Calculated properties

[r2SCAN ΔSCF] amorphous oxide of In and Ga in the atomic ratio 1:2, Ga atom (neighbours O at 1.85, 1.94, 2.05 and 2.05 Å; H at 1.72 Å; nearest metal Ga at 2.96 Å; 1.72 Å from the defect) at an O vacancy holding one H (charge +1; as H on metal; the missing O was bonded to 1 In and 2 Ga; nearest metals Ga at 1.9 Å, In at 2.3 Å, Ga at 2.5 Å, Ga at 2.8 Å and Ga at 3.5 Å) (remark: not checked against measurements; a learned potential made the glass; without the cell's charged background, about 0.2 eV higher per unit of positive charge): Ga 2p core-level binding energy shift relative to the Ga average in the defect-free film = 0.24 eV
[rev-vdW-DF2] bare RuO2(110), ordered monolayer of the carboxylic acid C7H6O2 (R-COOH → RCOO* + H*, R = phenyl, H* on a surface anion), 5.1 molecules per nm², 2 per cell (remark: not checked against measurements; r2SCAN+rVV10's magnetism here may be an artefact; not every molecule is bonded to the surface; protons moved, so the layer isn't quite the equation's product; without spin, though the layer may be magnetic): monolayer formation energy per molecule from the uncoated substrate and the vapor (negative values favorable) = -2.11 eV, areal reaction energy ΔE/A (uncoated surface and gas as reference, ΔE < 0 favorable) = -10.8 eV/nm²
[DD-r2SCAN] 2H-AlN, Al monovacancy complexed with a Si atom occupying an Al lattice site, net spin moment: 3 μB for charge +1, 2 μB for charge 0 (remark: the spin is unsure; such values missed their lab check): vertical optical emission energy, conduction band to defect, charge +1 before capture = 4.06 eV, vertical photoionization energy for electron emission from charge state 0 = 5.49 eV, Eem for hole capture at q = 0 (vertical, if radiative) = 1.16 eV, vertical photoionization energy for hole emission from charge state +1 = 2.58 eV
[HSE06 hybrid DFT] β-Ga2O3, Ga monovacancy complexed with a S atom occupying an O lattice site, CN(Ga site) = 4 O at 1.84 Å on average, CN(O site) = 3 Ga at 1.87 Å on average, total moment 0 μ_B in the +3 charge state and 1 μ_B in the +2 charge state (remark: it has rearranged away from the named sites; the same atoms are lower as another defect; one charge is never the lowest (negative U); one vibration describes it poorly; the host also self-traps holes; such values missed their lab check): emission bandwidth at 0 K for hole capture by a center of charge +2 = 0.51 eV
[RPBE//r2SCAN+rVV10] amorphous SiO2 with an areal OH density of 4.1 groups/nm², reaction O-H* + O-POCl2* → (O)2POCl* + HCl (later ligand exchange; following O-H* + POCl3 → O-POCl2* + HCl; the grafted P is bonded to one O of the surface), surface supercell of 1.45 nm² (remark: r2SCAN+rVV10 missed its lab check on barriers; one patch of a glass that a learned potential made): E_act = 2.04 eV, energy barrier of the reverse surface reaction, from adsorbed products = 1.94 eV
[LAK on r2SCAN geometries] amorphous oxide of In and Zn in the atomic ratio 5:1, Zn atom (bonded to 4 O; 2.97 Å from the defect) at an O vacancy with one H 2.8 Å away (charge -1; as H on metal; the missing O was bonded to 2 In and 1 Zn; the metals nearest to the vacant site are In at 1.8 Å, Zn at 1.9 Å, In at 2.5 Å, Zn at 2.7 Å and In at 3.6 Å) (remark: such values missed their lab check; a learned potential made the glass; it may ionize in a larger cell; metals trap two of the electrons, and in HSE06 such forms are almost never as stable as charge +1): C_Q (e²qQ/h) of ⁶⁷Zn = 19.3 MHz
[DFT (PBEsol)] Re diffusion along the symmetrical [1-10] tilt boundary (Σ = 3, (112) boundary plane) in body-centred cubic Mo (remark: the same calculation in r2SCAN missed its lab check): relative stability of substitutional Re (energy above the lowest-energy Re state there) = 0.00 eV, relative energy of the substitutional Re–vacancy pair on Mo sites, referenced to the most stable Re state there = 2.60 eV
[PBEsol on r2SCAN geometries] TaN in P-62m, Li migration by the vacancy mechanism, on Ta's site, paired with a vacancy of Ta, rich limits set by the pure elements or spontaneous vacancies, ignoring other compounds (remark: the same calculation in r2SCAN missed its lab check; may not be converged with the cell's size; a structure wasn't relaxed in its final electronic state; diffusion in real samples may be far faster): activation energy of diffusion with equilibrium vacancies, Ta-rich = 7.64 eV, activation energy of diffusion with equilibrium vacancies, N-rich = 4.95 eV
[r2SCAN on HSE06 geometries] C-type Y2O3, Y monovacancy complexed with a Si atom occupying an Y lattice site, charge -1, spin 1/2, on the Y site with 6 O at a mean 2.28 Å and the Y site with 6 O at a mean 2.28 Å, about C1 symmetry, nucleus: Y with 6 O at 2.19 to 2.53 Å, 2.19 Å from the atom with the most spin (remark: this charge is never the stable one; the isotropic part lacks core polarization): isotropic part of the ⁸⁹Y hyperfine tensor = 9.25 MHz, ⁸⁹Y dipolar hyperfine coupling constant T (A∥ = A_iso + 2T) = 0.06 MHz
[RPBE//rev-vdW-DF2] reaction NiCp(NO)* → Ni(cyclo[CCHCHCHCH])(NO)* + H* on Ni/Si-terminated NiSi(111) precovered with 2.6 Si per nm², A = 1.16 nm² (remark: it binds differently on the clean surface): change in transition-state energy from the clean surface, with both energies relative to the gas = 0.42 eV
[rev-vdW-DF2] Ru(Me-amd)2(CO)2 adsorbed on Ru(10-15) precovered with 5.9 NH per nm², 1.69 nm² cell, Me-amd: N,N'-dimethylacetamidinate (remark: the layer rearranges into a higher form than its reference, and a lower one may exist; the search may have missed a lower arrangement of the layer): d_min(Ru_ads-Ru_surf) = 3.01 Å, nearest surface Ru distance from adsorbate N = 2.07 Å, nearest surface Ru distance from adsorbate C = 2.03 Å, nearest surface Ru distance from adsorbate O = 2.21 Å, longest Ru-N bond length in the adsorbate = 2.30 Å, longest C-N bond length in the adsorbate = 1.47 Å
[rev-vdW-DF2//r2SCAN+rVV10] MgCp2 adsorbed on bare GaAs(110), molecular adsorption, coverage 0.74 nm⁻² (remark: the same calculation in r2SCAN+rVV10 missed its lab check; partly dissociated, with a bond stretched by over 18%): Ead (negative values indicate attraction to the surface) = -0.79 eV
[HISS] α-Al2O3 in #167, O monovacancy complexed with a C atom occupying an O lattice site, spin state with total moment 0 μB for defect charge +2 and 1 μB for defect charge +1, metastable form of the defect at charge +2 (remark: a lower electronic state was found; such values missed their lab check): vertical optical emission energy, conduction band to defect, charge +2 before capture = 2.64 eV, vertical photoionization energy for electron emission from charge state +1 = 7.74 eV, Eem for hole capture at q = +1 (vertical, if radiative) = 1.71 eV, vertical photoionization energy for hole emission from charge state +2 = 6.81 eV
[r2SCAN meta-GGA] interfacial Ta at coincident Mo(110)/Ti(0001), A = 1.05 nm² per solute, coincidence lattice of 15:14 surface meshes, azimuthal rotation 0.4°, Ti strained by 1.4% and -0.6% (remark: this method missed its lab check; an idealized interface, with no sites tried inside the Ti; the partner has distorted; the host has moments that may be an artifact): effect of solute on work of separation, per solute atom, Rice-Wang (positive = cohesion-enhancing, negative = embrittling), Ti-side fracture surface carrying the solute = 2.51 eV, change in work of separation per unit area (solute on the Ti fracture surface) = 0.38 J/m2
[LAK on r2SCAN geometries] amorphous In-Ga oxide (In:Ga = 1:5), O atom (bonded to 3 Ga; 3.82 Å from the defect) at interstitial H (charge -1; as H on metal; nearest metals Ga at 1.9 Å, In at 1.9 Å, Ga at 3.0 Å, Ga at 3.2 Å and Ga at 3.5 Å) (remark: such values missed their lab check; a learned potential made the glass; usually not the lowest form at this charge): ¹⁷O quadrupole coupling constant (C_Q) = 4.60 MHz
[HSE06 hybrid DFT] Aurivillius-phase SrBi2Ta2O9 in Cmc21, Cu on Bi's site (remark: a charge may not be stable; this method missed its lab check on levels): zero-phonon line (ZPL) for electron capture at q = 0 = 2.64 eV, lattice reorganization energy λ (e⁻ capture, initial q = 0) = 1.23 eV, average phonon energy for electron capture in charge state 0 = 68 meV, lower bound on the HR factor for electron capture at charge 0 = 18.1, classical barrier for nonradiative electron capture in the 0 charge state = 0.41 eV, photoluminescence peak energy for radiative recombination of a conduction-band electron with the defect in charge state 0 = 1.41 eV